Compound & Space group & Case & Theory & Remark & Result \\
\hline
cubic ScN & Fm$\bar{3}$m & in tension along [111], other stresses relaxed & r2SCAN & past the first instability in r2SCAN & strain energy (at 25% tensile strain) 802.4 meV/atom; strain energy (at 27.5% tensile strain) 947.7 meV/atom; strain energy (at 30% tensile strain) 1099.7 meV/atom; strain energy (at 32.5% tensile strain) 1257.0 meV/atom; strain energy (at 35% tensile strain) 1417.5 meV/atom; strain energy (at 37.5% tensile strain) 1579.9 meV/atom \\
W & Im$\bar{3}$m & ordered alloy with phosphorus at a site fraction x = 1/16 on the tungsten sublattice, neutral W15P cell of symmetry Pm-3m, in tension along [100], other stresses relaxed & r2SCAN & - & strain energy (at 1% tensile strain) 1.7 meV/atom; strain energy (at 2.5% tensile strain) 10.3 meV/atom; strain energy (at 5% tensile strain) 38.2 meV/atom; strain energy (at 7.5% tensile strain) 79.4 meV/atom; strain energy (at 10% tensile strain) 130.0 meV/atom; strain energy (at 12.5% tensile strain) 185.9 meV/atom \\
TiO2 & P42/mnm & rutile-type structure, in tension along [001], other stresses relaxed & r2SCAN & past the first instability in r2SCAN & strain energy (at 30% tensile strain) 601.6 meV/atom; strain energy (at 32.5% tensile strain) 673.7 meV/atom; strain energy (at 35% tensile strain) 746.0 meV/atom; strain energy (at 37.5% tensile strain) 818.1 meV/atom; strain energy (at 40% tensile strain) 889.6 meV/atom; strain energy (at 42.5% tensile strain) 960.3 meV/atom \\
trigonal HfS$_2$ & P$\bar{3}$m1 & 1T polytype, in tension along [2-1-10], other stresses relaxed & r2SCAN+rVV10 & past the first instability in r2SCAN+rVV10 & strain energy (at 15% tensile strain) 171.4 meV/atom; strain energy (at 17.5% tensile strain) 223.0 meV/atom; strain energy (at 20% tensile strain) 278.4 meV/atom; strain energy (at 22.5% tensile strain) 336.5 meV/atom; strain energy (at 23.8% tensile strain) 366.1 meV/atom; strain energy (at 25% tensile strain) 395.8 meV/atom \\
cubic CdTe & F$\bar{4}$3m & in shear on (110) along [001], other stresses relaxed & r2SCAN & - & strain energy (at 21% shear strain) 103.3 meV/atom; strain energy (at 24.5% shear strain) 150.5 meV/atom; strain energy (at 25.4% shear strain) 169.8 meV/atom \\
monoclinic Sn$_5$Cu$_6$ & C2/c & η′-phase structure, axes b < c < a, β = 98°, in shear on (110) along [-110], other stresses relaxed & r2SCAN & - & strain energy (at 19.2% shear strain) 76.7 meV/atom; strain energy (at 21% shear strain) 88.9 meV/atom; strain energy (at 24.5% shear strain) 106.8 meV/atom \\
cubic CaO & Fm$\bar{3}$m & in shear on (111) along [11-2], other stresses relaxed & r2SCAN & past the first instability in r2SCAN & strain energy (at 42% shear strain) 512.7 meV/atom; strain energy (at 45.5% shear strain) 577.4 meV/atom; strain energy (at 49% shear strain) 641.7 meV/atom; strain energy (at 52.5% shear strain) 704.8 meV/atom \\
TiAl & P4/mmm & L10 structure, in uniaxial strain normal to (110), lateral lattice held & r2SCAN & past the first instability in r2SCAN & strain energy (at 30% tensile strain) 472.4 meV/atom; strain energy (at 33% tensile strain) 535.6 meV/atom; strain energy (at 36% tensile strain) 598.3 meV/atom; strain energy (at 39% tensile strain) 660.5 meV/atom \\
Cu & Fm$\bar{3}$m & ordered alloy with hafnium at a site fraction x = 1/16 on the copper sublattice, neutral Cu15Hf cell of symmetry Im-3m, in tension along [110], other stresses relaxed & r2SCAN & - & strain energy (at 6% tensile strain) 11.0 meV/atom; strain energy (at 6.8% tensile strain) 13.0 meV/atom; strain energy (at 7.5% tensile strain) 15.0 meV/atom \\
GaN & P6$_3$mc & ordered alloy with scandium at a site fraction x = 1/6 on the gallium sublattice, wurtzite structure, neutral Ga5ScN6 cell of symmetry P31m, in shear on (10-10) along [-12-10], other stresses relaxed & r2SCAN & - & strain energy (at 1.4% shear strain) 0.6 meV/atom; strain energy (at 3.5% shear strain) 4.0 meV/atom; strain energy (at 7% shear strain) 15.8 meV/atom; strain energy (at 10.5% shear strain) 34.8 meV/atom; strain energy (at 14% shear strain) 60.4 meV/atom; strain energy (at 17.5% shear strain) 91.2 meV/atom \\
cubic ZrN & Fm$\bar{3}$m & in tension along [111], other stresses relaxed & r2SCAN & - & strain energy (at 15% tensile strain) 260.5 meV/atom; strain energy (at 17.5% tensile strain) 350.4 meV/atom \\
cubic Al$_2$Pt & Fm$\bar{3}$m & fluorite-type structure, in tension along [110], other stresses relaxed & r2SCAN & past the first instability in r2SCAN & strain energy (at 17.5% tensile strain) 231.1 meV/atom \\
monoclinic ZrO$_2$ & P2$_1$/c & baddeleyite structure, axes a < b < c, β = 99°, in tension along [001], other stresses relaxed & r2SCAN & - & strain energy (at 8.1% tensile strain) 51.3 meV/atom \\
hexagonal InN & P6$_3$mc & wurtzite structure, in tension along [10-10], other stresses relaxed & r2SCAN & - & strain energy (at 1% tensile strain) 0.8 meV/atom; strain energy (at 2.5% tensile strain) 4.8 meV/atom; strain energy (at 5% tensile strain) 19.2 meV/atom; strain energy (at 7.5% tensile strain) 43.0 meV/atom; strain energy (at 10% tensile strain) 75.5 meV/atom; strain energy (at 12.5% tensile strain) 115.8 meV/atom \\
cubic AlNi & Pm$\bar{3}$m & in tension along [221], other stresses relaxed & r2SCAN & past the first instability in r2SCAN & strain energy (at 10% tensile strain) 79.0 meV/atom; strain energy (at 12.5% tensile strain) 115.6 meV/atom; strain energy (at 15% tensile strain) 155.7 meV/atom; strain energy (at 17.5% tensile strain) 197.5 meV/atom; strain energy (at 20% tensile strain) 239.9 meV/atom; strain energy (at 22.5% tensile strain) 281.9 meV/atom \\
cubic BAs & F$\bar{4}$3m & in uniaxial strain normal to (100), lateral lattice held & r2SCAN & - & strain energy (at 1.2% tensile strain) 1.8 meV/atom; strain energy (at 3% tensile strain) 10.8 meV/atom; strain energy (at 6% tensile strain) 42.2 meV/atom; strain energy (at 9% tensile strain) 92.3 meV/atom; strain energy (at 12% tensile strain) 159.6 meV/atom; strain energy (at 15% tensile strain) 242.2 meV/atom \\